DFT results

Task: estimate the r2SCAN meta-GGA result for NiAl (CsCl prototype), Σ5 (310)[001] symmetric tilt GB, Ti on Ni site (substituting on the most open Ni site, one solute atom per 0.78 nm²) (remark: not checked against measurements).
Answer: ΔE_seg from a substitutional site in bulk NiAl (negative = attractive) -1.66 eV